r2SCAN+DMFT at 600 K with a fixed double counting, paramagnetic gives N2SiTi3 (No. 194) a paramagnetic DMFT band gap of 0.0 eV, a m*/m_band (DMFT) of 1.15, a Sommerfeld constant per formula unit calculated within DMFT of 6.3 mJ/(mol K²), a largest equal-time local moment ⟨m_z²⟩^(1/2) from dynamical mean-field theory (DMFT) of 1.55 μ_B and a largest persistent on-site moment along one axis in the paramagnetic DMFT solution of 0.08 μ_B.

r2SCAN+U predicts that CuHfO3 (P63mc) has a net magnetization of 0.00 μB/atom.

r2SCAN with spin-orbit coupling predicts that HHfMnSi (No. 129) (spins: c) has an energy separation between the Fermi level and the nearest Weyl or Dirac point (r2SCAN) of 0.56 eV and a Δk of the Weyl points nearest EF (r²SCAN) of 0.316 Å⁻¹.

r2SCAN+rVV10 predicts that CdSnAs2 (Pna21) has a net magnetization of 0.00 μB/atom.

r2SCAN+U gives iron gallium iridium oxide (Fe2GaIrO6) (No. 146) a largest local moment of 3.92 μ_B, a saturation magnetisation μ_0M_s of 0.00 T and an energy of the lowest non-ferromagnetic order relative to the ferromagnetic state of -113.1 meV per magnetic atom.

r2SCAN meta-GGA gives barium nickel germanide (BaNi2Ge) (No. 59) a density ρ of 6.63 g/cc, an energy above the lowest-energy combination of other phases of 19 meV atom⁻¹, a cohesive energy per atom of 4.20 eV per atom and a density of states at the Fermi level of 0.45 per eV per atom.

HSE06 hybrid DFT predicts that alpha-Ga2O3 has a calculated bandgap of 4.62 eV. Measurements on it find a band gap of 5.1 eV (α, corundum).

r2SCAN meta-GGA predicts that Rh2Pt3Zn3 intermetallic (No. 10) has a formation enthalpy of -0.42 eV per atom.